| formula | system | theory | remark | QCC C_Q for Zn-67 [MHz] | η (EFG) |
|---|---|---|---|---|---|
| a-InGaZnO4 (cooling rate 270 K/ps) | Zn atom (bonded to 5 O; 3.46 Å from the defect) at an O vacancy (charge 0; the missing O was bonded to 2 Ga and 1 Zn; nearest metals Zn at 1.6 Å, Ga at 1.8 Å, Ga at 1.8 Å, Zn at 3.2 Å and In at 3.4 Å) | r²SCAN | such values missed their lab check; a learned potential made the glass | -22.4 | 0.54 |